Calculated properties

Task: estimate the r2SCAN shifted to the HSE06 gap result for Na4Ga2S5 (P21/c).
Answer: refractive index at 589 nm (at 32° from c) 2.10, refractive index at 589 nm (along b) 2.12 and refractive index at 589 nm (at 33° from a) 2.17

Q: What does r2SCAN+rVV10 give for InTi4Se8 (R-3m)?
A: The permittivity at 633 nm (ε1) is 0.79 and the permittivity at 633 nm (ε2) is 9.5.

Q: What does r2SCAN+rVV10 give for Rb3CeAc2Te6 (C2/m, #12)?
A: The net moment is 0.08 μB per atom.

Q: What does r2SCAN give for BaCuSF (P4/nmm, #129)?
A: The quadrupole coupling size (Cu) is 8.35 MHz, the highest NQR line (Cu) is 4.18 MHz, the field gradient Vzz (S) is -1.10 ×10²¹ V/m², the field gradient's asymmetry (S) is 0.00, the quadrupole coupling size (S) is 1.85 MHz and the highest NQR line (S) is 0.926 MHz.

Task: estimate the r2SCAN shifted to the HSE06 gap result for NaPtPS4 (I4/mcm).
Answer: onset of direct absorption at 1 per μm 3.43 eV, calculated onset above band gap 0.82 eV, onset of direct absorption at 10 per μm 3.55 eV, direct absorption at 589 nm 0.00 per μm and efficiency of an ideal solar cell 0.5 μm thick by direct absorption 1.3 %

Q: What does r2SCAN give for Mg2CuGa3 (Pmm2, #25)?
A: The mean Bader charge (Mg) is 1.60 e, the mean Bader charge (Cu) is -0.86 e and the mean Bader charge (Ga) is -0.78 e.

Task: estimate the r2SCAN result for YMg2Au2Zn2 (R-3m, #166).
Answer: permittivity at 633 nm (ε1) -9.9 and permittivity at 633 nm (ε2) 7.3

Q: What does r2SCAN give for FeCo3Ga2 (P-3m1, #164)?
A: The states at the Fermi level is 0.25 per eV per atom.

Task: estimate the r2SCAN result for Li2CuSiS4 (Pmn2_1, #31).
Answer: net moment 0.00 μB per atom

Task: estimate the r2SCAN result for ZrTaMoIr (F-43m, #216).
Answer: energy of formation -0.55 eV per atom

Task: estimate the r2SCAN shifted to the HSE06 gap result for Gd2Cu2O2SeS (P4mm, #99).
Answer: refractive index at long wavelengths 2.58, electronic permittivity 6.66, refractive index at 589 nm 2.76, birefringence at long wavelengths 0.095, birefringence at 589 nm 0.139 and onset of direct absorption at 1 per μm 2.66 eV

Experiment gives CaIn2S4 (Fd-3m) an optical gap of 2.03 eV (powder, direct, hydrothermal microspheres, UV-Vis DRS Tauc plot) and a band gap of 1.98 eV.
Task: estimate the HSE06 result for CaIn2S4 (P4_122, #91).
Answer: calculated least direct gap 1.93 eV and calculated band gap with spin-orbit coupling 1.90 eV

Task: estimate the r2SCAN result for Ca2ScAg3 (P4/mmm).
Answer: quadrupole coupling size (Sc) 8.08 MHz and highest NQR line (Sc) 1.73 MHz

Task: estimate the r2SCAN result for Ti5NbIr2 (P-4m2, #115).
Answer: nearest neighbours (Ti–Nb) 2.48 Å, nearest neighbours (Ti–Ti) 2.53 Å and nearest neighbours (Ti–Ir) 2.78 Å

Q: What does r2SCAN give for Ni3Tl2S2 (R-3m, #166)?
A: The magnetisation is 0.038 T and the spin polarisation at Fermi level is -2 %.

Q: What does r2SCAN give for UCrP (P2_1/m, #11)?
A: The net moment is 0.00 μB per atom.